Calculated properties

- 2H-CoAgO2 (#194), (0001) in-plane biaxial strain of +2.25%, no out-of-plane cell relaxation: SevenNet-0 (machine-learned potential) lowest zone-center optical phonon frequency (negative if imaginary) 39.94 cm^-1
- ordered RuGe0.75Si0.25 (#146): PET-OMat-S (machine-learned potential) lowest zone-center optical phonon frequency (negative if imaginary) 114.1 cm^-1